First-principles data

RhAu4 [I4/m]; DFT-r2SCAN; mean atomic volume 17 Å³/atom
Ac3InGa5O14 [P321]; DFT-r2SCAN; ρ × λ (worst axis) 131 ×10⁻¹⁶ Ω m²; current spin polarisation P -100 %